First-principles data

transition-state theory on PBEsol run on a single Ag adatom at a B step (with a triangular microfacet) of Rh(111) (remark: the same calculation in r2SCAN+rVV10 missed its lab check on barriers; only a scale, as the barrier is under 3 kT) finished: rate per path of hopping on the terrace (100 °C) = 6.7e+10 s⁻¹, rate per path of hopping on the terrace (250 °C) = 1.6e+11 s⁻¹, rate per path of hopping on the terrace (400 °C) = 2.5e+11 s⁻¹
PBEsol on rescaled r²SCAN geometries run on Ta2N in P-3m1, free-standing [2-1-10] nanowire (d = 0.47 nm), 4 atoms/cell, cell formula Ta2N2, 300 K, I ∥ wire axis (remark: not checked against measurements; gapped, so only thermal carriers conduct and the value is very unsure) finished: ballistic conductance = 1.20 G₀, ballistic conductance per cross-sectional area = 0.537 ×10¹⁵ S/m², ratio to the bulk's ballistic conductance per area = 0.777, ratio to the bulk's conductivity (at the same constant relaxation time) = 0.312, share of the ballistic conductance in the better-conducting spin channel = 50 %
r2SCAN meta-GGA run on amorphous Ga-Zn oxide (Ga:Zn = 1:1), O atom (bonded to 2 Ga and 1 Zn; 2.88 Å from the defect) at an O vacancy holding two H (charge +2; as one H on metal and a hydroxyl; the missing O was bonded to 2 Ga and 1 Zn; nearest metals Ga at 1.8 Å, Zn at 2.2 Å, Ga at 2.9 Å, Zn at 3.1 Å and Ga at 3.2 Å) (remark: such values missed their lab check; a learned potential made the glass) finished: quadrupole coupling C_Q of ¹⁷O = 5.88 MHz, field-gradient asymmetry η = 0.18
rev-vdW-DF2 run on CH2C(CH)O on the Al/Cu-terminated η2-CuAl(001) surface, with a the longest and b the shortest cell axis finished: shortest bond from adsorbate C to surface Al = 1.96 Å, shortest bond from adsorbate C to surface Cu = 2.20 Å, shortest bond from adsorbate O to surface Al = 1.79 Å, longest C-H bond length within the adsorbate = 1.10 Å, longest C-C bond length within the adsorbate = 1.45 Å, C-O bond length within the adsorbate = 1.32 Å
r2SCAN meta-GGA run on V2N in P-31m, vacancy-mediated lithium diffusion, replacing vanadium, with a vanadium-site vacancy as its partner (remark: not checked against measurements; a structure wasn't relaxed in its final electronic state; activation energies built on it missed their lab check) finished: migration barrier (within the (001) plane) = 2.94 eV, upper bound on the migration barrier (in all three dimensions) = 3.04 eV, top of the highest hop in which the guest moves (above the lowest guest-vacancy pair) = 1.49 eV
r2SCAN meta-GGA run on 2H-WSe2 in P63/mmc, Ta_W–Cl_Se center, 2H polytype, at the measured lattice, charge 0, Cs symmetry, atom: the defect's Cl, with 2 W and 1 Ta as neighbours finished: single-atom (Einstein) wavenumber (stiffest axis, with all other atoms held) = 281 cm-1, single-atom (Einstein) wavenumber (middle axis, with all other atoms held) = 274 cm-1, single-atom (Einstein) wavenumber (softest axis, with all other atoms held) = 269 cm-1
r²SCAN+rVV10//rev-vdW-DF2 run on Ti(CH3)Cl3 adsorbed on the I-precovered Si-terminated C54-TiSi2(111) surface (5.9 I/nm²), slab cell with a surface area of 1.36 nm² (remark: the same calculation in rev-vdW-DF2 missed its lab check on clean surfaces; an adsorbed state may be short-lived; the layer has a lower arrangement that the search missed; it binds differently on the clean surface) finished: change in adsorption energy from the clean surface (positive if weaker) = 0.63 eV
HSE06 on r²SCAN+rVV10 geometries run on wurtzite Zn0.67Mg0.33O doped with Al (12.5% of cation sites), charge-compensated by cation vacancies (6.25% of cation sites), fully relaxed, one Zn23Mg16Al6O48 SQS, lowest unconstrained polarization switching pathway found for 48 f.u. finished: theoretical band gap (at the transition state) = 3.45 eV
r2SCAN meta-GGA run on 4H-SiC in P63mc, B on Si's site next to Mg on Si's site, 4H polytype, charge -2, C1 symmetry, local vibrational mode: the 3rd highest of 3, mostly of atoms other than the defect's B, in a phonon gap (remark: its lab check passed, but had no case like this) finished: isotope shift of the harmonic wavenumber (¹⁰B in place of ¹¹B at the defect's B) = 1.9 cm-1
harmonic transition-state theory on r²SCAN+rVV10//rev-vdW-DF2 run on reaction AlH3(N(CH3)3)* → AlH3* + N(CH3)3* on Al/Sc-terminated Al3Sc(111) precovered with 3.4 N(CH3)2 per nm², slab cell with a surface area of 1.16 nm² (remark: the same calculation in rev-vdW-DF2 missed its lab check on clean surfaces' barriers; the layer rearranges into a higher form than its reference, and a lower one may exist; only an estimate, as no saddle converged; may be too fast, as any rise to the separated fragments isn't counted) finished: log10 of the reaction probability per collision from the gas (300 °C, if the layer doesn't block it) = -3.7
r2SCAN meta-GGA run on amorphous In-Zn-O with In:Zn = 2:1, In atom (bonded to 5 O; 3.02 Å from the defect) at interstitial H (charge -1; as H on metal; nearest metals Zn at 1.7 Å, In at 2.1 Å, In at 3.0 Å, Zn at 3.3 Å and In at 3.9 Å) (remark: not checked against measurements; a learned potential made the glass; usually not the lowest form at this charge; without the cell's charged background, about 0.2 eV higher per unit of positive charge; with the core hole its sign may differ) finished: initial-state In 1s binding-energy shift (relative to its element's mean in the defect-free film) = 0.03 eV, initial-state In 1s binding-energy shift (relative to the same atom without the defect) = 0.07 eV
r²SCAN+rVV10 run on orthorhombic Pca2₁ HfO2, lattice-matched to the polar phase's (101) plane under +3% biaxial strain, in its own preferred orientation by energy finished: volume per cation site = 34.28 Å³, mean in-plane stress (positive if tensile) = 10.0 GPa
harmonic transition-state theory on RPBE//rev-vdW-DF2 run on the reaction SiFI3* → SiI3* + F* on Si-terminated ZrSi2(021) (axes c < a < b) (remark: the path may rise further; only an estimate, as no saddle converged; further bonds break past the saddle; the reactant is unbound in this method, so this means little) finished: log10 of the forward rate constant in s⁻¹ (200 °C) = 11.5, log10 of the forward rate constant in s⁻¹ (300 °C) = 11.6, log10 of the forward rate constant in s⁻¹ (400 °C) = 11.7
RPBE on r²SCAN geometries run on MoC in P-6m2, Na_Mo defect (remark: not checked against measurements) finished: solution energy (against bulk Na and bulk Mo) = 5.78 eV
r2SCAN meta-GGA run on amorphous Ga-Zn-O with Ga:Zn = 5:1, O atom (bonded to 3 Ga; 3.42 Å from the defect) at an O vacancy holding one H (charge -1; as H on metal; the missing O was bonded to 3 Ga; nearest metals Ga at 1.8 Å, Ga at 1.8 Å, Ga at 1.9 Å, Zn at 3.6 Å and Ga at 3.6 Å) (remark: such values missed their lab check; a learned potential made the glass; metals trap two of the electrons) finished: quadrupole coupling C_Q of ¹⁷O = 5.81 MHz, field-gradient asymmetry η = 0.20
r²SCAN ΔSCF on HSE06 geometries run on pseudomorphic Al0.25Ga0.75N on GaN(0001), Ga atom (bonded to 3 N at 1.86 to 1.87 Å; 2.4 Å from the defect's centre; 3.4 Å into the GaN from the interface at the Ga face (0001) of GaN) at an N vacancy (charge +3; 4.2 Å into the GaN from the interface at the Ga face (0001) of GaN) in a stack (remark: atoms' shifts narrowly missed their lab check; one small model of the interface; the alloy is an ordered stand-in; a final state kept from drawing electrons into an empty level) finished: core-level Ga 2p binding-energy shift (relative to the mean line inside the GaN without the defect) = 1.84 eV
HSE06 on r²SCAN geometries run on amorphous In-Ga-O with In:Ga = 2:1, In atom (with a share of the trapped electrons; neighbours O at 2.19, 2.22, 2.28 and 2.42 Å; nearest metal Ga at 2.94 Å; 1.74 Å from the defect) at an O vacancy (charge 0; the missing O was bonded to 3 In; nearest metals In at 1.7 Å, In at 2.0 Å, In at 2.2 Å, In at 3.2 Å and In at 3.3 Å) (remark: such values missed their lab check, which had only other elements; a learned potential made the glass) finished: quadrupole coupling C_Q of ¹¹⁵In = -243 MHz, field-gradient asymmetry η = 0.70
optB88-vdW//rev-vdW-DF2 run on H2 coadsorbed with acac on Mo(110) (acac preadsorbed at 1.7 nm⁻²), 1.75 nm² cell, acac: acetylacetonate (remark: the same calculation in rev-vdW-DF2 missed its lab check on clean surfaces; the search may have missed a lower arrangement of the layer) finished: adsorption energy (negative if bound) = -0.37 eV
ωB97M-V//r²SCAN+rVV10 run on sixfold-coordinated site on the α-AlF3 (01-12) surface, ligand transfer F* + SiBr4 → Br* + SiFBr3, which hands Br to a top Al atom (originally bonded to 6 F), 1.92 nm² slab cell (remark: not checked against measurements) finished: energy of the most strongly bound state found (relative to the separated reactants) = -1.41 eV, reaction energy (from the most strongly bound state found to the separated products) = 1.20 eV
HSE06 hybrid DFT run on monoclinic ZrO2 in P21/c, H_i–La_Zr center, charge -1, spin 1/2, about C1 symmetry, nucleus: Zr with 7 O at 2.04 to 2.26 Å, 3.34 Å from the atom with the most spin (remark: hardly checked against measurements for such a metal; this charge is never the stable one; much of the isotropic part may be the PAW potential's error; the isotropic part is numerically unsure by about 3 MHz; the orbital term is left out, and may be large; the isotropic part lacks core polarization) finished: principal ⁹¹Zr hyperfine value (smallest in size) = 6.97 MHz, principal ⁹¹Zr hyperfine value (middle in size) = 10.7 MHz, principal ⁹¹Zr hyperfine value (largest in size) = 12.8 MHz
ωB97X-D3(BJ) run on transition state for gas-phase addition of H2S to WOF4 to form W(OH)(SH)F4, on the singlet potential energy surface finished: H-S distance (breaking bond) = 1.68 Å, H-S Mayer bond order (breaking bond) = 0.48, W-S distance (forming bond) = 2.59 Å, W-S Mayer bond order (forming bond) = 0.74, H-O distance (forming bond) = 1.19 Å, H-O Mayer bond order (forming bond) = 0.46
LAK on r²SCAN geometries run on amorphous In-Zn-O with In:Zn = 1:3, O atom (bonded to 4 Zn; 3.21 Å from the defect) at an O vacancy (charge 0; the missing O was bonded to 2 In and 2 Zn; nearest metals Zn at 1.8 Å, In at 2.2 Å, In at 2.2 Å, Zn at 2.4 Å and Zn at 3.1 Å) (remark: such values missed their lab check; a learned potential made the glass; it may ionize in a larger cell) finished: quadrupole coupling C_Q of ¹⁷O = 2.18 MHz
DD-r²SCAN + one-dimensional multiphonon theory with HSE06 coupling run on ordered Hf0.5Zr0.5O2 in Pc, Sb_Hf defect, total magnetic moment 0 μB for q = +1 and 1 μB for q = 0 (remark: one charge is never the lowest (negative U); from an extrapolated curve; other routes probably dominate; such values missed their lab check badly, and real capture can be far faster) finished: direct multiphonon capture cross-section at 300 K (electron capture at charge +1) = 4.3e-15 cm²
r2SCAN meta-GGA run on zinc-blende Si0.5Ge0.5, Au_Si defect, alloy with ordered site occupancy, spin-only moment 1 μ_B at charge state 0, 0 μ_B at charge state -1 (remark: the spin is unsure; such values missed their lab check) finished: relaxation energy (charge 0, from the geometry of charge -1) = 0.05 eV, Huang Rhys factor (charge 0, from the geometry of charge -1) = 4.4, effective phonon energy (charge 0, along the 0/-1 configuration coordinate) = 11 meV, relaxation energy (charge -1, from the geometry of charge 0) = 0.07 eV, Huang Rhys factor (charge -1, from the geometry of charge 0) = 4.9, effective phonon energy (charge -1, along the 0/-1 configuration coordinate) = 14 meV